Calculated properties

PBEsol gives a (110) slab of CuIrRu in P4/nmm (7.6 Å thick) a work function of 5.16 eV.
PBEsol predicts that Cu substituting for Pd in Pd2Sn4Sb in R-3m (1 in 8) has a ΔE_sub of 1.11 eV.